compound & space group & system & method & remark & complete disordering temperature (MLIP-based cluster expansion) [K] \\
\hline
orthorhombic AcSbTe & Pnma, orthorhombic & pair: Sb Te & PET-MAD, in a cluster expansion on structures that the potential relaxed and DFT didn't & or higher & 4000 \\